Computed values

DFT (LDA) gives triclinic Hg₃Sb₂BrCl (P1) a highest zone-center phonon frequency of the computed cell of 262.5 cm-1.